DFT results

Formula & Symmetry & System & experimental value & Functional & Result \\
\hline
Ag-Pd-Sn compound Ag2Pd3Sn & C2/m, monoclinic & - & - & r2SCAN & volume 16.5 A^3/atom \\
Hg2SeTe(110) slab & Pmn2_1, orthorhombic & film 12.0 angstroms in thickness & - & r2SCAN & specific surface energy 0.20 J/m2 \\
cesium rubidium gold arsenide CsRb2Au3As2 & C2/m, monoclinic & - & - & HSE06 & median optical transition energy 3.873 eV \\
Nb-W-Mo compound Nb3W3Mo & Cm, monoclinic & neutral W vacancy (site 1 of 3), 28-atom simulation cell & - & r2SCAN & mean density of states in a window of roughly ±0.4 eV centred on EF 0.678 states/eV per atom \\
manganese aluminum gallium germanide Mn4AlGa3Ge4 & I4mm, tetragonal & - & - & HSE06 & computed energy band gap 0.00 eV \\
lanthanum gallium selenide LaGaSe2 & Pm, monoclinic & neutral La self-interstitial, 24-atom simulation cell & - & HSE06 & computed occupied-unoccupied gap 0.000 eV \\
VOBr2 & Immm & sheet, 3 layers & - & r2SCAN+rVV10 & cleavage energy 0.28 J/m2 \\
Ba-Sr compound Ba3Sr & P-6m2, hexagonal & (11-20) face, film 6.4 angstroms in thickness & - & HSE06 & work function φ 2.36 eV \\
plutonium (Pu) & Fddd, orthorhombic & (010) face, film 9.7 angstroms in thickness & - & HSE06 & work function φ 3.09 eV \\
NbN & I41md & (110) surface, 6.1 Å film & - & r2SCAN & specific surface energy 2.97 J/m2 \\
sodium tetrabromogallate (NaGaBr4) & Pnma, orthorhombic & neutral Ga antisite on the Na site, 24-atom simulation cell & - & r2SCAN & mean radial shift ⟨Δr⟩ of the defect's first neighbours (negative if inward) 0.094 Å; maximum host-atom displacement Δr_max 0.140 Å \\
magnesium titanium oxide Mg6TiO8 & Fm-3m, cubic & substitutional Ga impurity at the Mg site, substituted fraction x = 1/24 & - & PBEsol & substitutional energy 3.75 eV \\
cadmium diarsenide (CdAs2) & P2_1/c, monoclinic & - & CdAs2 (tetragonal, I4122): band gap = 1.0 eV & HSEsol & computed energy band gap 0.57 eV \\
Mn-Pt-Pd compound MnPt14Pd & P4/mmm, tetragonal & neutral C in an interstitial position, 32-atom simulation cell & - & HSE06 & mean density of states in a window of roughly ±0.4 eV centred on EF 0.665 states/eV per atom; degree of spin polarisation around EF -32.00 %; net spin magnetization integrated over the cell 20.6 μ_B; highest spin magnetic moment among all atomic sites 4.298 μ_B \\
Zn2CdIn3P3Se3 & Cm & - & - & PBEsol & volumetric mass density 5.103 g/cc; average nearest-neighbor distance 2.445 Å; cell parameter a 7.154 Å; lattice constant b 12.40 Å; c-axis lattice parameter 7.140 Å; lattice angle β of the conventional cell 109.5 deg \\
Pd-Ni-Ag-Sn compound Pd3Ni3Ag2Sn4 & P2/m, monoclinic & neutral Ni vacancy (11-fold site), 24-atom simulation cell & - & HSE06 & mean density of states in a window of roughly ±0.4 eV centred on EF 0.268 states/eV per atom \\